Simulation summary

α-cristobalite SiO2(101) with 4.9 single silanols per nm², reaction Ge-O-H* + HfCl4 → Ge-O-HfCl3* + HCl (next cycle's ligand exchange; following O-H* + GeCl4 → O-GeCl3* + HCl and then O-GeCl3* + H2O → O-GeCl2(OH)* + HCl and then O-GeCl2(OH)* + H2O → O-GeCl(OH)2* + HCl and then O-GeCl(OH)2* + H2O → O-Ge(OH)3* + HCl; the grafted Ge is bonded to one O of the surface), 1.63 nm² cell; rev-vdW-DF2//r2SCAN+rVV10 (remark: r2SCAN+rVV10 missed its lab check on barriers); activation barrier (from the adsorbed state): 0.83 eV; transition-state energy (relative to the separated reactants): -0.35 eV; reverse barrier (from the adsorbed products): 0.23 eV; overall barrier (largest rise from any state to a later one, desorption included): 1.01 eV
(110)-oriented silicon in which every top surface atom carries one H atom, etch step (*Si)(*SiH)2SiH + NH3(g) → (*Si)(*SiH)SiH(NH2) + *SiH2 (NH3 breaking the Si-Si chain bond), simulation cell of 1.25 nm²; RPBE//r2SCAN+rVV10 (remark: r2SCAN+rVV10 missed its lab check on barriers); activation barrier (from the adsorbed state): 2.14 eV; transition-state energy (relative to the separated reactants): 2.21 eV; reverse barrier: 0.99 eV; overall barrier (largest rise from any state to a later one): 2.21 eV